Calculated properties

| formula | space group | system | functional | remark | result | experiment |
|---|---|---|---|---|---|---|
| ZrIr₂Co | C2/m | - | DFT (r2SCAN) | - | calculated Eg 0.00 eV | - |
| orthorhombic BaTiO₃ | - | +2.25% shear strain between [001] and [010] | hybrid DFT (HSE06) | - | calculated Eg 3.64 eV | unstrained BaTiO3 (perovskite, P4mm): band gap 3.22 eV |
| ZrCuIn | P6₃mc | on the lattice of ZrAuIn | HSE12s | - | electronic DOS in a window of about ±0.2 eV centered on the Fermi energy 0.266 states/eV per atom | - |
| HfV₃Al₂C₂ | P3m1 | - | hybrid DFT (HSE06) | - | calculated Eg 0.00 eV | - |
| Na2AgAsSe4 | I-4 | - | MACE-MPA-0 (machine-learned potential) | without LO-TO splitting | highest-frequency Γ mode without LO–TO splitting 249 cm⁻¹ | - |
| NbWSSe₃ | P3m1 | - | DFT (LDA) | - | electronic DOS in a window of about ±0.2 eV centered on the Fermi energy 0.517 states/eV per atom | - |
| AgAl | P2/m | - | DFT (r2SCAN) | - | EPC constant λ 0.407; mean free path le of conduction electrons at 300 K 12.04 nm | - |
| thortveitite-type Sc₂Ge₂O₇ | C2/m | -0.75% biaxial strain in the (100) plane | MACE-MPA-0+D3(BJ) (machine-learned potential) | - | ΔE vs. the undeformed cell 0.874 meV atom⁻¹; average in-plane normal stress (+ tensile, − compressive) -1.482 GPa | - |
| SrMnGe | P4/nmm | +2% uniaxial strain along [001] | WC | - | magnetic moment 0.72 μB/atom | - |
| PbSi₃Ge₄ | R3m | -1.5% biaxial strain in the (0001) plane | rev-vdW-DF2 | - | volume per atom 24.1 Å^3/atom | - |
| Mg7Sn | Fm-3m | - | PBEsol+D3 | doubtful: the k-mesh, or the interpolation on it, may be too coarse | electronic DOS in a window of about ±0.2 eV centered on the Fermi energy 0.458 states/eV per atom | - |
| HfPbO₄ | Pmmm | - | DFT (r2SCAN) | - | ΔEf -2.35 eV per atom | - |